[DFT (r2SCAN)] ordered AlP0.2Sb0.8 (space group I-4, no. 82), neutral antimony monovacancy, calculated in a cell of 40 atoms (remark: doubtful: a missing or small moment may come from starting with too little spin, or none): theoretical gap between the highest occupied and lowest unoccupied levels = 0.000 eV
[PBEsol+DMFT] Fe2CrCSn (space group P4/mmm), Mn substituting for Cr, 25% Mn: largest lasting magnetic moment of any d shell in the paramagnetic regime = 1.293 μB, largest instantaneous d-shell magnetic moment = 2.266 μB